At the GGA-PBEsol level, ordered Pb<sub>4</sub>Se<sub>1.5</sub>S<sub>1.5</sub> (space group C2/m, No. 12) shows a formation energy of -0.35 eV per atom.

According to MVS, the (110) surface of Mn2Ta2O7 (space group C2/m) (10.5 Å film) (remark: not the ground state) has a largest spin moment on one atom of 4.552 μB.

According to GGA-PBEsol, the (001) surface plane of CaMg<sub>4</sub>Au<sub>2</sub> intermetallic (space group P4<sub>2</sub>/mnm, No. 136) (4.4 Å thick film) has a computed band gap of 0.00 eV.

According to r2SCAN+SOC, the yttrium gold copper silicide YAuCuSi<sub>2</sub> (space group I-4m2, No. 119) has a density of states within about 0.2 eV of the Fermi level of 0.202 states/eV per atom.

At the r²SCAN level, the copper manganese gallium selenide Cu<sub>2</sub>MnGaSe<sub>4</sub> (space group I-42m, No. 121) shows a density of states within about 0.4 eV of the Fermi level of 0.354 states/eV per atom, a spin polarisation near the Fermi level of 64.86 % and a largest spin moment on one atom of 4.121 μB.

At the GGA-PBEsol level, a neutral Cu-on-Ir antisite defect (CuIr) in Ru<sub>3</sub>IrCu<sub>2</sub>Al<sub>6</sub> intermetallic (space group P4mm, No. 99) (calculated in a cell of 48 atoms) shows a density of states within about 0.4 eV of the Fermi level of 0.444 states/eV per atom.

At the HSEsol+SOC level, the hafnium zirconium gallium oxide HfZr<sub>5</sub>Ga<sub>2</sub>O<sub>2</sub> (space group Amm2, No. 38) (remark: doubtful: it includes the strain energy of another functional's geometry) shows an energy of mixing from Zr3GaO and Hf3GaO in the Cmcm structure of -0.658 meV/atom.

According to HSE, the ruthenium silver copper oxide RuAgCuO<sub>4</sub> (space group Imma, No. 74) (remark: doubtful) has a largest spin moment on one atom of 2.072 μB.

According to HSE12s, the (110) surface plane of Sc<sub>5</sub>RhAu<sub>4</sub> intermetallic (space group P4/mmm, No. 123) (7.0 Å thick film) has a work function of 3.62 eV.

According to r2SCAN+rVV10, the potassium lead tin selenide K<sub>2</sub>PbSn<sub>2</sub>Se<sub>4</sub> (space group C2/m, No. 12) (remark: doubtful) has a hole mass (harmonic mean over directions) of 0.321 m_e.

At the r2SCAN+D3(BJ) level, a P dopant on a Se site (PSe) (site 3 of 4) in NbSn<sub>4</sub>S<sub>6</sub>Se<sub>4</sub> (space group P3m1, No. 156) (1 out of 12) shows a density of states within about 0.4 eV of the Fermi level of 0.257 states/eV per atom.

At the AM05 level, SrCaCo<sub>4</sub>GaB<sub>3</sub> (space group C2, No. 5) shows a density of states within about 0.4 eV of the Fermi level of 0.365 states/eV per atom.